{"compound": "a-AlN", "system": "reaction Al-N + CH3OH → Al-OCH3 + H-N of one molecule with one Al-N bond, at one 1.9 Å bond picked for a low transition state, with the attacked Al bonded to 4 N, and the leaving N to 5 Al at angles of 85°, 96°, 104° and 133° to the bond", "method": "r²SCAN+rVV10", "remark": "a learned potential made the glass; other bonds change too", "ΔZPE of the pre-reaction complex (vs. free molecule + bare glass) [eV]": 0.13}
{"compound": "a-LaAlO3", "system": "reaction Al-O + H2O → Al-OH + H-O of one molecule with one Al-O bond, local environment of one typical 1.75 Å bond: 4 O around the attacked Al, 2 Al and 2 La around the departing O, with angles of 85°, 121° and 126° to the bond at the latter", "method": "r²SCAN+rVV10", "remark": "a learned potential made the glass; other bonds change too", "ΔZPE of the pre-reaction complex (vs. free molecule + bare glass) [eV]": 0.11, "ΔZPE‡ relative to the separated gas molecule and glass host [eV]": 0.08, "ΔE_ZPE for the reaction (starting from the free gas and the empty glass) [eV]": 0.13}
{"compound": "a-Zn2SiO4", "system": "reaction Si-O + H2 → Si-H + H-O of one molecule with one Si-O bond, local environment of one typical 1.61 Å bond: 4 O around the attacked Si, 1 Si and 2 Zn around the leaving O, whose remaining bonds make 118° and 148° with that bond", "method": "r²SCAN+rVV10", "remark": "a learned potential made the glass", "ΔZPE of the pre-reaction complex (vs. free molecule + bare glass) [eV]": 0.10}
{"compound": "phosphorus-doped oxide (PSG) with 1 P per 8 Si (Si32P4O74 cell)", "system": "reaction P-O + H2S → P-SH + H-O of one molecule with one P-O bond, single 1.59 Å P–O bond, a low-TS, low-product choice, attacked P linked to 4 O, leaving O linked to 1 P and 1 Si at an angle of 136° to the bond", "method": "r²SCAN+rVV10", "remark": "the glass is a bond-switching model", "ΔZPE of the pre-reaction complex (vs. free molecule + bare glass) [eV]": 0.07, "ΔE_ZPE for the reaction (starting from the free gas and the empty glass) [eV]": 0.14}
{"compound": "Si30B8O72 model of borosilicate glass with four B for every 15 Si", "system": "reaction Si-O + H2 → Si-H + H-O of one molecule with one Si-O bond, one representative site, d(Si–O) = 1.63 Å, ∠Si–O–Si = 124°, attacked Si bound to 4 O, leaving O to 2 Si", "method": "r²SCAN+rVV10", "remark": "the glass is a bond-switching model", "ΔZPE of the pre-reaction complex (vs. free molecule + bare glass) [eV]": 0.02, "ΔZPE‡ relative to the separated gas molecule and glass host [eV]": 0.13, "ΔE_ZPE for the reaction (starting from the free gas and the empty glass) [eV]": 0.23}
{"compound": "amorphous SiOCN with 11 at.% H (Si40O40N18C10H14 model)", "system": "reaction Si-C + CH3OH → Si-OCH3 + H-C of one molecule with one Si-C bond, at a single typical bond 1.88 Å long, where the attacked Si has 2 Si–O, 1 Si–N and 1 Si–C bonds and the leaving C has 2 C–H and 2 C–Si bonds, the reacting one at 106°, 106° and 129° to the others", "method": "r²SCAN+rVV10", "remark": "the glass is a bond-switching model", "ΔZPE of the pre-reaction complex (vs. free molecule + bare glass) [eV]": 0.10, "ΔZPE‡ relative to the separated gas molecule and glass host [eV]": -0.03, "ΔE_ZPE for the reaction (starting from the free gas and the empty glass) [eV]": 0.14}
{"compound": "a-Al2SiO5", "system": "reaction Al-O + HBr → Al-Br + H-O of one molecule with one Al-O bond, one scissile bond of 1.92 Å chosen for a low-energy transition state and product, 5 O around the attacked Al, 3 Al around the leaving O at 124° and 127° to the scissile bond", "method": "r²SCAN+rVV10", "remark": "a learned potential made the glass", "ΔZPE of the pre-reaction complex (vs. free molecule + bare glass) [eV]": 0.05, "ΔZPE‡ relative to the separated gas molecule and glass host [eV]": 0.01}